Crystal	Space group	Theory	Remark	Result
K4Ac3US8	R-3m	r²SCAN+rVV10	-	mean Bader charge on potassium atoms 0.81 e; mean Bader charge on actinium atoms 2.04 e; mean Bader charge on uranium atoms 1.96 e; mean Bader charge on sulfur atoms -1.42 e
Mn5Se8	P-3m1, #164	r2SCAN	-	Mn 3d orbital occupancy per atom 5.3; E_F-referenced center of mass of the occupied Mn 3d partial DOS -3.72 eV; Se 4p orbital occupancy per atom 4.7; E_F-referenced center of mass of the occupied Se 4p partial DOS -3.25 eV
Fe2I8U	C2/m, #12	r²SCAN+U+rVV10	-	net spin moment 0.00 Bohr magnetons per atom
IrPd5Sc6	Cmmm, #65	r2SCAN	-	E_form -0.95 eV per atom
FeIn2Se4	I-4, #82	r²SCAN+rVV10 shifted to the HSE06 gap	-	refractive index in the long-wavelength limit 2.52; ε_∞ 6.36; index of refraction n for 589 nm light 2.80; Δn (long-wavelength limit) 0.057; refractive-index anisotropy at 589 nm 0.099; direct absorption edge (α = 1 μm⁻¹) 2.17 eV
AgBa2Bi3	Pmm2, #25	r²SCAN+rVV10	metallic, and in good metals electrons carry most of the heat	B/G ratio 4.91; longitudinal speed of sound 2.43 km/s; v_t 0.97 km/s; average sound speed v_avg 1.10 km/s; θ_D 99 K; κ_min 0.22 W/m·K
Ga4NiRh3Y2	P-4m2, #115	r2SCAN	-	main component V_zz of the EFG tensor at Y 3.64 ×10²¹ V/m²; EFG asymmetry parameter η at the Y site 0.18; main component V_zz of the EFG tensor at Ni 0.82 ×10²¹ V/m²; EFG asymmetry parameter η at the Ni site 0.00; Ni quadrupolar coupling constant C_Q (absolute value) 3.22 MHz; max. NQR freq. (Ni) 1.61 MHz
LaYAuSi3	Fmmm	r2SCAN	-	main component V_zz of the EFG tensor at La -3.24 ×10²¹ V/m²; EFG asymmetry parameter η at the La site 0.96; La quadrupolar coupling constant C_Q (absolute value) 16.1 MHz; max. NQR freq. (La) 3.12 MHz; main component V_zz of the EFG tensor at Y -3.23 ×10²¹ V/m²; EFG asymmetry parameter η at the Y site 0.37
C30H28N2O4	P-1, #2	r²SCAN+rVV10	-	hole mass along the a-axis 3.2 m_e
La2CdO2Se2	P42/nmc	r²SCAN shifted to the HSE06 gap	-	refractive index in the long-wavelength limit 2.39; ε_∞ 5.70; index of refraction n for 589 nm light 2.52; Δn (long-wavelength limit) 0.031; refractive-index anisotropy at 589 nm 0.046; Abbe value 13
FeH2Li2O10P2V	P-1, #2	r²SCAN+U	-	Fe 3d orbital occupancy per atom 5.6; VBM-referenced center of mass of the occupied Fe 3d partial DOS -7.04 eV; V 3d orbital occupancy per atom 3.1; VBM-referenced center of mass of the occupied V 3d partial DOS -2.15 eV; H 1s orbital occupancy per atom 0.3; VBM-referenced center of mass of the occupied H 1s partial DOS -7.07 eV
KBiMnCl6	P-31c	r²SCAN+U+rVV10 shifted to the HSE06 gap	-	ordinary-ray index of refraction at a wavelength of 589 nm 1.90; refractive index along the c axis at 589 nm 1.85